Computed values

MACE-MPA-0 (machine-learned potential) predicts that IrNi3GeSi3 in Pm has an average volume per atom of 13.1 Å3/atom.

MACE-MPA-0 (machine-learned potential) predicts that Pb4PtRh in Cmme, orthorhombic (ε_[100] = -1%, uniaxial) has an average volume per atom of 23.6 Å3/atom.